Al₈Cu₄Zr (space group C2/m), Cd atom occupying an Al lattice site (CdAl) (12-fold site), 1/16 substitution / r2SCAN meta-GGA / ΔE_sub 0.64 eV